- β-Ga2Se3 (space group Cc), C substituting for Ga (site 2 of 2), 1 in 12: SevenNet-0 (machine-learned potential) substitution energy 4.17 eV
- NaLaTl2I6 (space group R3), Li substituting for Na, 1 in 4: PBEsol substitution energy 0.18 eV
- monoclinic Ge3SiC4 (space group Pm), substitutional tin impurity at the silicon site, 1 in every 4 substituted: LDA (remark: doubtful: it includes the strain energy of another functional's geometry) substitution energy 1.03 eV
- Hf2Zr3Se10 (space group P-1), As substituting for Se (site 3 of 5), 1 in 20: LDA (remark: doubtful: it includes the strain energy of another functional's geometry) substitution energy 1.81 eV
- SrYAgSe3 (space group Cmcm), S substituting for Se (5-fold site), 1 in 18: AM05 (remark: doubtful: it includes the strain energy of another functional's geometry) substitution energy -0.08 eV
- SrIrGe2 (space group C2/c), Na substituting for Sr, 1 in 8: HSE06 substitution energy 1.82 eV
- Hf3AlN (space group Cmcm), Ta substituting for Hf (15-fold site), 1 in 18: PBEsol substitution energy 0.53 eV
- tetragonal W7Ta (space group P4/mmm), substitutional niobium impurity at the tantalum site, 1 in every 4 substituted: r2SCAN substitution energy 0.14 eV
- monoclinic Zn7Se2Te5 (space group Cm), substitutional antimony impurity at the tellurium site (site 1 of 5), 1 in every 15 substituted: PBEsol substitution energy 1.45 eV
- triclinic Cu5Pt6 (space group P1), substitutional cobalt impurity at the copper site (site 4 of 5), 1 in every 15 substituted: HSE06 (remark: doubtful: it includes the strain energy of another functional's geometry) substitution energy -0.56 eV
- SnGeSi3 (space group R-3m), Sb substituting for Sn, 1 in 6: optPBE-vdW (remark: doubtful: it includes the strain energy of another functional's geometry) substitution energy 0.63 eV
- orthorhombic Al3Cu3Ti2 (space group Pmmm), substitutional tin impurity at the aluminum site (site 2 of 3), 1 in every 12 substituted: PBEsol substitution energy -0.07 eV
- rhombohedral Ni3C (space group R-3c), substitutional iridium impurity at the nickel site, 1 in every 24 substituted: GAM (remark: doubtful: it includes the strain energy of another functional's geometry) substitution energy 0.20 eV
- L12 Rh3Ta (space group Pm-3m), substitutional molybdenum impurity at the rhodium site, 1 in every 24 substituted: r2SCAN substitution energy 1.25 eV
- Ta2Si (space group I4/mcm), In substituting for Si, 1 in 8: AM05 (remark: doubtful: it includes the strain energy of another functional's geometry) substitution energy 3.53 eV
- stannite SnZnCu2S4, substitutional beryllium impurity at the tin site, 1 in every 4 substituted: r²SCAN+rVV10 substitution energy -0.50 eV
- 1T-VS2 (space group P-3m1), substitutional antimony impurity at the sulfur site, 1 in every 18 substituted: LDA (remark: doubtful: it includes the strain energy of another functional's geometry) substitution energy 1.59 eV
- C15 Cr2Ta, substitutional manganese impurity at the chromium site, 1 in every 16 substituted: PBEsol substitution energy -0.14 eV
- orthorhombic NiRhLaP2 (space group Cmme), substitutional aluminum impurity at the nickel site, 1 in every 6 substituted: TM (remark: doubtful: it includes the strain energy of another functional's geometry) substitution energy 1.67 eV
- pilsenite (Bi4Te3) (space group R-3m), Pt substituting for Bi (6-fold site), 1 in 16: PBEsol substitution energy 0.75 eV
- trigonal Al3MoW2N6 (space group P3m1), substitutional indium impurity at the molybdenum site, 1 in every 4 substituted: PET-OMat-S (machine-learned potential) substitution energy 2.31 eV
- tetragonal SnZnSc6N8 (space group P-42m), substitutional yttrium impurity at the scandium site (site 2 of 3), 1 in every 12 substituted: BEEF-vdW substitution energy 0.49 eV
- Ag2GeSTe2 (space group Cm), Zn substituting for Ag, 1 in 12: r²SCAN+D3(BJ)-ATM (remark: doubtful: it includes the strain energy of another functional's geometry) substitution energy -0.76 eV
- cubic ZnPbRb2F6 (space group Fm-3m), substitutional bromine impurity at the fluorine site, 1 in every 24 substituted: LDA (remark: doubtful: it includes the strain energy of another functional's geometry) substitution energy 2.78 eV
- cubic Cr4TaTi (space group F-43m), substitutional niobium impurity at the titanium site, 1 in every 4 substituted: PBEsol substitution energy 0.31 eV
- hexagonal Mg3BN3, substitutional platinum impurity at the boron site, 1 in every 6 substituted: HSE06 (remark: doubtful: it includes the strain energy of another functional's geometry) substitution energy 5.03 eV
- α-cristobalite SiO2 (space group P41212), substitutional cadmium impurity at the silicon site, 1 in every 8 substituted: LDA (remark: doubtful: it includes the strain energy of another functional's geometry) substitution energy 11.18 eV
- monoclinic HfSi2 (space group C2/c), substitutional indium impurity at the hafnium site, 1 in every 10 substituted: r2SCAN substitution energy 5.00 eV
- rhombohedral TiBaO3, substitutional platinum impurity at the titanium site, 1 in every 9 substituted: r2SCAN substitution energy 8.43 eV
- monoclinic TaBiBa2O6 (space group C2/m), substitutional lithium impurity at the bismuth site, 1 in every 4 substituted: optPBE-vdW (remark: doubtful: it includes the strain energy of another functional's geometry) substitution energy 0.20 eV
- rhombohedral AlV3Zr2 (space group R-3m), substitutional tin impurity at the aluminum site, 1 in every 4 substituted: AM05 (remark: doubtful: it includes the strain energy of another functional's geometry) substitution energy -0.14 eV
- Y2CS (space group P63/mmc), As substituting for C, 1 in 8: LDA (remark: doubtful: it includes the strain energy of another functional's geometry) substitution energy -1.77 eV